| Crystal | Symmetry | Theory | Theoretical smallest vertical gap minus fundamental gap at the optimally tuned hybrid level [eV] |
|---|---|---|---|
| ordered AgGaTe0.5Se1.5 | C2, no. 5 | an optimally tuned hybrid (PBE-based, with a spin-orbit correction) | 0.00 |
| AgCuGa2O4 | P-6m2, no. 187 | an optimally tuned hybrid (PBE-based, with a spin-orbit correction) | 1.38 |